{"compound": "Cs6SCl2", "space_group": "Pnnm", "method": "r2SCAN+rVV10", "nearest-neighbour bond length d(Cs–S) [Å]": 3.36, "nearest-neighbour bond length d(Cs–Cl) [Å]": 3.48}
{"compound": "orthorhombic FeEuKO3", "space_group": "#63", "method": "r2SCAN+U", "formation energy from the elements [eV/atom]": -2.14}
{"compound": "InIrSe3", "space_group": "C2/m", "method": "r2SCAN+rVV10", "nearest-neighbour bond length d(Ir–Se) [Å]": 2.46, "nearest-neighbour bond length d(In–Se) [Å]": 2.69}
{"compound": "orthorhombic Ce2GeNbN5", "space_group": "#36", "method": "r²SCAN", "Drude plasma energy ħΩ_p [eV]": 0.95, "square root of the mean-square Fermi velocity [×10⁵ m/s]": 0.90, "product of resistivity and mean free path [×10⁻¹⁶ Ω m²]": 60.1, "lowest plasma frequency ω_p [eV]": 0.44, "maximum Drude plasma frequency [eV]": 1.20, "resistivity scaling figure of merit ρλ for the best axis [×10⁻¹⁶ Ω m²]": 38.7}